Calculated properties

At the GGA-PBEsol level, a 2D sheet of tantalum diselenide (TaSe2) shows a work function of 4.73 eV.

At the DFT-LDA level, Co6ZnGeC2 in P4/mmm, #123 (+0.8% biaxial strain parallel to (001)) shows a volume of 9.9 Å³/atom.

At the r²SCAN level, alpha-Hg3S2Cl2 (remark: without LO-TO splitting) shows a highest zone-center phonon frequency of 311 cm-1.

According to PBE+D3(BJ), TiMoSe2Te2 in P3m1, #156 has a formation energy of -0.61 eV/atom.

According to GGA-PBEsol, Te8Se in C2, #5 has a bulk modulus of 35 GPa.

According to GGA-PBEsol, Al4P2BiSb in Pmm2, #25 (uniaxially strained by +2.4% along [010], zero transverse strain) has an energy relative to the unstrained cell of 5.067 meV/atom and a uniaxial stress, positive in tension of 2.672 GPa.

According to GGA-PBE, InGa4AlSb6 in Cm, #8 (-3% biaxial strain parallel to (001)) has an energy relative to the unstrained cell of 15.39 meV/atom and a mean in-plane stress, positive in tension of -2.696 GPa.

At the GGA-PBEsol level, ordered Mg0.5Cd0.5CuO2 in P3m1, #156 shows a formation energy of -1.14 eV/atom.

At the GGA-PBE level, ordered ZrSn0.5Si0.5O4 in I-4m2, #119 (+1% biaxial strain parallel to (001)) shows a hole mass (harmonic mean over directions) of 3.760 m_e, an energy relative to the unstrained cell of 2.034 meV/atom and a mean in-plane stress, positive in tension of 2.875 GPa.

According to PW91, orthorhombic perovskite barium titanate has a calculated band gap of 2.18 eV. Experiment gives BaTiO3 (tetragonal, P4mm) a band gap of 3.26 eV (298 K).

According to rev-vdW-DF2, SrSnO2 in P4mm, #99 has a mean electron effective mass of 0.39 m_e.

According to PBE+D3, PbSiP2 in P3m1, #156 (+0.8% biaxial strain parallel to (0001)) has a volume of 26.6 Å³/atom.

At the HSEsol level, PtPdSe4 in P21/c (-1% uniaxial strain along [001]) shows a calculated band gap of 0.90 eV.

According to rev-vdW-DF2, InB5As6 in Amm2 has a density of 4.313 g/cm³, a mean distance to the nearest neighbour of 2.008 Å, a lattice constant b of 3.489 Å, a lattice constant c of 18.89 Å and a mean distance from the In site to its 3 nearest neighbours of 2.383 Å.

At the GGA-PBEsol level, Li4NbCu3O8 in C2/m, #12 (+4.5% biaxial strain parallel to (001)) shows a lattice constant a of 11.23 Å, a lattice constant b of 5.944 Å, a lattice constant c of 5.680 Å, a density of 4.547 g/cm³, a mean distance to the nearest neighbour of 2.009 Å and a shortest distance from O to its first shell of neighbours of 1.945 Å.

At the PET-OMat-S (machine-learned potential) level, Cr3SnO in P-4m2, #115 (remark: doubtful) shows a bulk modulus of 60 GPa.